Q: What does r2SCAN+rVV10, calibrated give for Sb(SO4)F (P-1)?
A: The ¹²¹Sb isomer shift is -8.21 mm/s.